DFT results

[HSEsol] trigonal As1 In2 P1 [P3m1], -2.4% biaxial strain in the (0001) plane: computed minimum direct band gap = 0.729 eV
[DFT-PBEsol] HgGaAsS [R3m]: elastic stiffness coefficient c44 = 26.55 GPa, νH = 0.302, aggregate compressional wave velocity VP = 3.950 km s⁻¹, polycrystalline transverse sound velocity = 2.103 km s⁻¹, elastic Debye temperature θD = 243.1 K
[DFT-PBEsol] monoclinic AlTaO₄ (aluminium tantalate) [C2/c]: static dielectric constant ε0 = 33.8
[PET-OMat-S (machine-learned potential)] LaCoP [I41md], +1.6% biaxial strain in the (001) plane, other dimensions held: strain-induced change in total energy = 6.711 meV/atom, average in-plane stress (tensile positive) = 3.465 GPa
[PET-OMat-S (machine-learned potential)] trigonal Cd4 S1 Se5 Zn2 [P3m1]: elastic stiffness coefficient c44 = 15.90 GPa, νH = 0.336, aggregate compressional wave velocity VP = 3.754 km s⁻¹, polycrystalline transverse sound velocity = 1.865 km s⁻¹, elastic Debye temperature θD = 207.3 K
[r²SCAN+D4+SOC] trigonal Ga1 In1 Se1 Te1 [P3m1]: mh* (harmonic average over directions) = 0.420 m0
[PET-OMAD-S (machine-learned potential)] rhombohedral Cu1 Ni2 Pd1 Sc4 [R3̄m]: lowest optical phonon frequency at Γ (imaginary shown as negative) = 79.55 cm⁻¹
[DFT-r2SCAN] BNbO4 [F-43m], +1% biaxial strain in the (001) plane: ρ = 2.526 g cm⁻³, average nearest-neighbour interatomic distance = 1.524 angstrom, min. O–1NN distance = 1.462 angstrom, longest O–X distance (X = first-shell neighbor) = 1.462 angstrom, lattice strain Δd/d0 of the (001) planes = -1.421 % [experiment: unstrained BNbO4 (zircon type, I41/amd): density = 5.27 g/cm³ (X-ray density)]
[PET-MAD-S 1.6 (machine-learned potential)] HfNbCSi [Pmn21]: G_VRH = 100.5 GPa, Hill-averaged Young's modulus = 249.9 GPa, νH = 0.243, aggregate compressional wave velocity VP = 5.884 km s⁻¹, polycrystalline transverse sound velocity = 3.428 km s⁻¹, elastic Debye temperature θD = 457.8 K
[DFT-PBEsol] orthorhombic Al1 Fe3 Ge2 [Cmmm]: cell volume per atom = 13.9 Å³ per atom
[DFT-r2SCAN] SrGeN2 [I-42d]: mh* (harmonic average over directions) = 1.004 m0, G_VRH = 62.26 GPa, Hill-averaged Young's modulus = 159.4 GPa, elastic stiffness coefficient c11 = 277.1 GPa, elastic stiffness coefficient c12 = 73.07 GPa
[DFT-r2SCAN] orthorhombic Al1 Ga1 P1 Sb1 [P222₁]: cell volume per atom = 24.5 Å³ per atom
[PET-MAD-S 1.6 (machine-learned potential)] Zn2CdSe2Te [Cmc21]: lowest optical phonon frequency at Γ (imaginary shown as negative) = 40.71 cm⁻¹
[DFT-PBEsol] L12 TiIr3 [Pm-3m]: D(E) averaged from about 0.2 eV below to about 0.2 eV above EF = 0.677 states/eV per atom, ⟨vF⟩ = 4.882 10⁵ m/s
[AM05] Na2SnZrSe2S2 [P2/m]: cell volume per atom = 23.2 Å³ per atom
[DFT (LDA)] rhombohedral Bi3 K1 Mg4 [R3̄m]: elastic stiffness coefficient c44 = 17.63 GPa, νH = 0.253, aggregate compressional wave velocity VP = 3.137 km s⁻¹, polycrystalline transverse sound velocity = 1.805 km s⁻¹, elastic Debye temperature θD = 190.7 K
[DFT-HSE06] monoclinic Au1 Co1 Na2 O4 [Cm]: net spin moment = 0.00 μ_B/atom
[DFT-r2SCAN] cubic In5 Mg3 Pd4 [P4̄3m]: ΔEf = -0.49 eV/atom
[DFT-r2SCAN] K2TaNbO6 [Imm2], +2% biaxial strain in the (010) plane, other dimensions held: computed minimum direct band gap = 2.764 eV
[DFT-HSE06] rhombohedral C4 Hf1 Ti2 W1 [R3m]: computed band-gap energy = 0.00 eV
[DFT-PBEsol] trigonal Ba2 F6 Mg1 [P3̄m1]: elastic Debye temperature θD = 359.6 K
[BLYP] tetragonal C1 Si6 Sn1 [P4̄2m]: elastic stiffness coefficient c44 = 62.12 GPa, νH = 0.210, calculated Vickers hardness (empirical relation) = 8.377 GPa, aggregate compressional wave velocity VP = 6.961 km s⁻¹, polycrystalline transverse sound velocity = 4.215 km s⁻¹, elastic Debye temperature θD = 511.9 K
[r²SCAN+D3(BJ)] trigonal Ge₃N₄ (germanium(IV) nitride) [P31c], -2.4% uniaxial strain along [11-20]: computed minimum direct band gap = 3.049 eV
[PBEsol+U] rhombohedral O6 Sc2 Sn1 Zn1 [R3], +2% uniaxial strain along [0001], other dimensions held: computed band-gap energy = 3.21 eV